formula  space group  system  theory  remark  result  experiment
bare platinum(111)  -  MoCl5 adsorbed on a full inhibitor layer of (dimethylamino)trimethylsilane (bound by SiMe3(NMe2) → SiC5H14N* + ½ H2; 1.8 per nm²), in-plane cell area 1.67 nm²  transition-state theory on rev-vdW-DF2//r²SCAN+rVV10  not checked against measurements; its electronic state is in doubt; the inhibitors move aside, over an unknown barrier; with estimated vibrations  activation energy for molecular desorption from the Arrhenius equation at 400 °C 1.39 eV; log10 of the rate coefficient for molecular desorption in s⁻¹ at 250 °C 4.8; log10 of the rate coefficient for molecular desorption in s⁻¹ at 400 °C 7.8; log10 of the rate coefficient for molecular desorption in s⁻¹ at 550 °C 9.6  -
hydroxylated (1̄11) surface of monoclinic HfO₂ with 2.3 terminal and 2.3 bridging OH groups per nm²  -  surface Hf atom (bonded to 6 O, and to N of the adsorbate; 1.9 Å below the adsorbate-free surface's top heavy atom) beside intact adsorbed NF3, 0.76 nm⁻² coverage  r²SCAN+rVV10  at best metastable, as a reacted form is lower  smallest bonded Hf–O distance 2.00 Å; longest Hf-O bond distance 2.24 Å; length of the Hf-N bond to the adsorbed species 2.71 Å  -
a-InZnO (In:Zn = 1:3)  -  O atom (bonded to 1 In and 3 Zn at 1.96 to 2.32 Å), defect-free, melt-quenched sample 3  HSE06 on r²SCAN geometries  such values missed their lab check; a learned potential made the glass  C_Q(¹⁷O) -2.58 MHz  -
dissociative electron attachment to gas-phase SnCl₃Br yielding SnCl₃⁻ + Br  -  -  B2GP-PLYP-D3(BJ)//ωB97X-D3(BJ)  not checked against measurements  thermochemical reaction threshold ΔE(0 K) -1.13 eV  -
amorphous multicomponent oxide with In, Ga and Zn cations in a mole ratio of 10:1:1  -  O atom (bonded to 4 In; 3.90 Å from the defect) at interstitial H (charge +1; as a hydroxyl; nearest metals In at 2.5 Å, In at 2.6 Å, In at 2.8 Å, In at 2.9 Å and In at 2.9 Å)  HSE06 on r²SCAN geometries  such values missed their lab check; a learned potential made the glass; the structure isn't a minimum in HSE06; includes a lasting rearrangement of the glass  C_Q(¹⁷O) 1.80 MHz  -
F adatom defect on a suspended 1T-SnSe₂ monolayer  -  -  HSE06 hybrid DFT  the same atoms are lower as another defect; such sites, shapes and spins missed their lab check  total spin magnetisation (q = -1) 0.0 Bohr magnetons; d(F–Sn) to the nearest neighbour at q = -1 1.94 Å; F atom height h relative to the outer atomic plane of the sheet at charge -1 2.40 Å; q_Bader(F), charge state -1 -0.75 e  -
TiAl  P4/mmm  sulfur trapped by the aluminum vacancy, 8 Ti and 4 Al around the sulfur atom  RPBE on rescaled r²SCAN geometries  not checked against measurements; run without spin, though r2SCAN would give the crystal moments  Eb of interstitial S to the vacancy (no ZPE, Eb > 0 for attraction) 2.81 eV; zero-point-corrected vacancy binding energy E_bind of interstitial S (ZPE from r2SCAN, positive when binding is favorable) 2.86 eV  -
bare RuAl (110) substrate  -  surface Al atom (bonded to 6 Ru and 2 Al, and to O of the adsorbate; level with the adsorbate-free surface's top heavy atom; one of 3 alike) beside reacted O3 (split into 3 × O (on Al and Ru)), 1.00 nm⁻² coverage  PBEsol ΔSCF on r²SCAN+rVV10 geometries  its lab check passed, but had no case like this; its calibration, in a metal, may not carry over; other products may be lower  Al 2p3/2 core-level binding energy (CLBE, Fermi-level reference, aligned to one measured peak) 71.98 eV  -
corundum (Al₂O₃)  -  magnesium–carbon defect pair (MgAl–CAl), charge state 0  r2SCAN meta-GGA  such values missed their lab check  initial-state O 1s core-level binding-energy shift relative to the perfect crystal (single atom 2.8 Å from the defect center, lower value of the 2 inequivalent sites at that distance) -1.20 eV; initial-state ΔEB(O 1s) w.r.t. perfect crystal (one atom at r = 2.8 Å from defect center, higher-valued of 2 site types at this r) 0.28 eV; O 1s initial-state CLS (binding-energy scale, perfect-crystal reference) of one atom at a distance of 3.1 Å from the defect centre -0.62 eV; O 1s initial-state CLS (binding-energy scale, perfect-crystal reference) of one atom at a distance of 3.3 Å from the defect centre -0.50 eV; initial-state O 1s core-level binding-energy shift relative to the perfect crystal (single atom 3.4 Å from the defect center, lower value of the 2 inequivalent sites at that distance) -1.17 eV; initial-state ΔEB(O 1s) w.r.t. perfect crystal (one atom at r = 3.4 Å from defect center, higher-valued of 2 site types at this r) 0.23 eV  -
metathesis reaction Ir(CH₂CHCH₂)(CO)₃ + BH₃ → IrH(CO)₃ + BH₂CH₂CHCH₂ in the gas phase  -  -  PBE0-D3(BJ)//ωB97X-D3(BJ)  not checked against measurements; a lower saddle may exist  activation enthalpy at 298 K relative to the separated reactants on the singlet surface 30.3 kJ mol⁻¹  -
L12 ScRh₃  -  -  RPBE  -  cell length a 3.956 Å  a = 3.9 Å (Cu3Au type)
isolated Y atom on substrate-free 1H-MoTe₂ single layer with a through-thickness Te divacancy, one Te atom missing from each face at the same lateral site  -  at the saddle point for penetration through the sheet  r²SCAN+rVV10  -  energy penalty for distorting the sheet 2.44 eV  -
[Cu(C₂H₇NO)(OH)(H₂O)₂]+ (solvent: water)  -  square pyramidal, doublet, ligand bound by 1 alcohol OH and 1 amine N, protonated at coordinated alcohol O; ligand, in any protonation state: ethanolamine  ωB97M-V/SMD//B3LYP-D4 with no outer waters  -  Wiberg bond index between Cu and the amine N of the ligand 0.23; Wiberg bond order from Cu to the ligand's alcohol OH 0.15; WBO(Cu–OH) 0.33; lowest Cu–H2O bond order (Wiberg) 0.07; WBI_max(Cu–OH₂) 0.15  -
CuAl  C2/m  Ti on Cu's site, the 2a Cu site, cell with β = 125°  RPBE + defect scattering theory  not checked against measurements  isotropic average of the dilute-limit defect resistivity per at.% 26.9 μΩ cm per at.%  -
wurtzite Ga₀.₇₅Sc₀.₂₅N doped with 12.5% La on the cation sites  -  zero pressure, single Ga₃₀Sc₁₂La₆N₄₈ SQS realization, lowest switching path found with all atoms free to move independently, 48 f.u.  r2SCAN meta-GGA  not checked against measurements  energy barrier for polarization reversal 46.7 meV per formula unit  -
periclase (MgO)  -  oxygen-site nitrogen (NO), charge 0, spin 1/2, about D3d symmetry, nucleus: O with 6 Mg at 2.10 to 2.12 Å, 2.96 Å from the atom with the most spin, mean of 6 alike  r²SCAN on HSE06 geometries  -  ¹⁷O quadrupolar coupling constant CQ -0.38 MHz; net unpaired spin inside the atomic Voronoi polyhedron 0.029 electrons  -
splitting of the Si–Si bond of the SiGe model cluster Si(GeH₃)₂(OH)-SiH₃ with water as both reactant and solvent  -  3 additional explicit water molecules, pure water, direct pathway without an adduct  ωB97M-V/C-PCM//B3LYP-D4  this method missed its lab check  Gibbs free energy of association of the separated reactants into the reactant complex at 25 °C 18.2 kJ mol⁻¹; Gibbs energy of activation Δ‡G at 25 °C for step 1 (silicon–oxygen bond formation, silicon–silicon bond cleavage and hydrogen transfer) referenced to the separated reactants 116.2 kJ mol⁻¹; intermediate free energy referenced to the free reactants (bond broken, entering group bonded to the centre, 25 °C) 102.2 kJ mol⁻¹; ΔG‡(TS2, H transfer) measured from the separated reactants at 25 °C 105.6 kJ mol⁻¹; Gibbs free energy change from the separated reactants to the product complex at 25 °C -72.9 kJ mol⁻¹  -
F on O's site in amorphous In-Ga-Zn oxide (In:Ga:Zn = 2:1:3)  -  at an O site originally bonded to In at 2.05 Å, Zn at 2.16 Å, In at 2.28 Å, In at 2.29 Å  DD-PBE0  a learned potential made the glass; not checked against measurements; one site in one model  O-vacancy filling reaction energy vs. ½F₂ (q_empty = 0, q_filled = +1, EF at CBM, favorable below zero) -4.10 eV; O-vacancy filling reaction energy vs. ½F₂ (q_empty = +2, q_filled = +1, EF at CBM, favorable below zero) -4.11 eV  -
ZB GaN containing 33.3% calcium and 16.7% tantalum (cation basis)  -  zero pressure, one Ga₂₄Ca₁₆Ta₈N₄₈ SQS  r²SCAN+rVV10  not checked against measurements  cell length a 4.795 Å  -
non-crystalline InGaZnO₄  -  O atom (bonded to 1 In and 3 Ga; to 1 In and 2 Ga without the defect; 2.72 Å from the defect) at interstitial H (charge -1; as H on metal; nearest metals Ga at 1.7 Å, Zn at 1.8 Å, Ga at 2.9 Å, Zn at 2.9 Å and Ga at 3.2 Å)  HSE06 on r²SCAN geometries  such values missed their lab check; a learned potential made the glass; usually not the lowest form at this charge  C_Q(¹⁷O) -1.42 MHz  -
non-crystalline Ga₂O₃  -  O atom (bonded to 3 Ga; 2.91 Å from the defect) at interstitial H (charge -1; as H on metal; nearest metals Ga at 1.6 Å, Ga at 2.5 Å, Ga at 2.6 Å, Ga at 2.8 Å and Ga at 3.7 Å)  r2SCAN meta-GGA  such values missed their lab check; a learned potential made the glass; usually not the lowest form at this charge; includes a lasting rearrangement of the glass  C_Q(¹⁷O) 6.71 MHz; quadrupolar asymmetry 0.61  -
amorphous multicomponent oxide with In, Ga and Zn cations in a mole ratio of 4:2:3  -  O atom (bonded to 2 Ga and 1 Zn at 1.88 to 2.06 Å), defect-free, melt-quenched sample 6  r²SCAN with semicore states  such values missed their lab check; a learned potential made the glass  C_Q(¹⁷O) 3.34 MHz  -
gaseous ethylene glycol  -  O atom (bonded to H and C; O-C 1.42 Å), in the isolated-molecule limit  r²SCAN ΔSCF on r²SCAN+rVV10 geometries  -  O 1s CEBE (vs. vacuum, calibrated to one measured line) 538.63 eV; shift in O 1s core ionisation energy relative to oxygen attached to 2 H in H₂O gas -1.27 eV; O 1s initial-state shift vs. O bound to 2 H in H₂O(g) -0.28 eV; screening contribution to the O 1s binding energy shift with respect to O bound to 2 H atoms in gaseous H₂O -0.99 eV  -
gas-phase reaction Al(CH3O)(CH3)2 → AlH(CH3)2 + HCHO  -  -  ωB97M-V//PBE0-D3(BJ)  this method missed its lab check on main-group barriers; the saddle lies below the separated products  enthalpy of activation at 298 K for a single step 189.3 kJ mol⁻¹  -